Computed values

When zinc-blende BeSe in F-43m is calculated with r2SCAN, the E_form is -0.94 eV per atom.
We ran r2SCAN+rVV10 on 1T-TaSe2 in P-3m1 and found that its E_form is -0.91 eV per atom.
When BaRh in P63/mmc is calculated with r2SCAN+rVV10, the E_form is -0.18 eV per atom.
When V4CP2 in P-62m is calculated with r2SCAN, the E_form is -0.85 eV per atom.
When Ba2ZnB6O12 in P-1 is calculated with r2SCAN, the E_form is -2.72 eV per atom.
We ran r2SCAN on a random alloy of Mo3Si0.5Ga0.5 in Pm-3n and found that its E_form is -0.26 eV per atom.
When a chemically disordered alloy of GaSb0.489As0.511 in F-43m is calculated with r2SCAN+rVV10, the E_form is -0.30 eV per atom.
We ran r2SCAN on Ni2CoSe4 in C2/m and found that its E_form is -0.31 eV per atom.
When CdGa2I6 in R3 is calculated with r2SCAN+rVV10, the E_form is -0.58 eV per atom.
We ran r2SCAN on LaP5O14 in P21/c and found that its E_form is -2.54 eV per atom.
We ran r2SCAN+rVV10 on CoCrSe4 in P2/m and found that its E_form is -0.45 eV per atom.
We ran r2SCAN on a chemically disordered alloy of Cu2Cd0.083Mg0.917SiSe4 in Pmn21 and found that its E_form is -0.63 eV per atom.
We ran r2SCAN on Hg2(AsO4)F in C2/c and found that its E_form is -1.08 eV per atom.
We ran r2SCAN+U on Mg2Mn(PO4)2 in P21/c and found that its E_form is -2.77 eV per atom.
We ran r2SCAN on ZnGeO3 in Pnma and found that its E_form is -1.67 eV per atom.
When a chemically disordered alloy of AgGaS1.5Se0.5 in I-42d is calculated with r2SCAN, the E_form is -0.61 eV per atom.
When Chevrel-phase DyMo6S8 is calculated with r2SCAN, the E_form is -1.06 eV per atom.
We ran r2SCAN on a chemically disordered alloy of CuBS0.75Se1.25 in I-42d and found that its E_form is -0.27 eV per atom.
When Ti6C2O in P42/mnm is calculated with r2SCAN, the E_form is -1.18 eV per atom.
When TaPtTe5 in Cmcm is calculated with r2SCAN+rVV10, the E_form is -0.39 eV per atom.
We ran r2SCAN on ordered AgAlSe1.5S0.5 in C2 and found that its E_form is -0.78 eV per atom.
When EuAgP in P63/mmc is calculated with r2SCAN, the E_form is -0.90 eV per atom.
When a random alloy of Nb0.75Mn0.25Rh in P4/mmm is calculated with r2SCAN, the E_form is -0.44 eV per atom.
We ran r2SCAN+U on a chemically disordered alloy of ZnV0.5Fe1.5O4 in Fd-3m and found that its E_form is -1.86 eV per atom.
When PuMg3Rh4 in P4/mmm is calculated with r2SCAN, the E_form is -0.58 eV per atom.
When a chemically disordered alloy of In0.75Sc1.25O3 in Ia-3 is calculated with r2SCAN, the E_form is -3.08 eV per atom.
When Ca2Ti3O8 in C2/m is calculated with r2SCAN, the E_form is -3.42 eV per atom.
We ran r2SCAN on Mo2AlC in R3m and found that its E_form is -0.16 eV per atom.
We ran r2SCAN on MAX-phase V2GaC and found that its E_form is -0.59 eV per atom.
We ran r2SCAN+rVV10 on Sc2GeI2 in R-3m and found that its E_form is -1.26 eV per atom.
We ran r2SCAN on SmH2 in Fm-3m and found that its E_form is -0.77 eV per atom. Experiment gives it a formation enthalpy of -48.2 kcal/mol, or -0.697 eV/atom (from dissociation pressures).
When a chemically disordered alloy of InP0.756As0.244 in F-43m is calculated with r2SCAN+rVV10, the E_form is -0.35 eV per atom.